crystal  system  functional  remark  substrate-clamped piezoelectric constant d$_{33}$,f in the out-of-plane direction [pm/V]
polar orthorhombic (Pca21) HfO2 with Er on 6.25% of the cation sites and compensating vacancies on 1.56% of the O sites  (001) film at -2% biaxial strain, one quasi-random Hf30Er2O63 cell, single domain, axis 1 the long one and 3 along the polarization as counted from fluorite  PBEsol  not checked against measurements  -1.79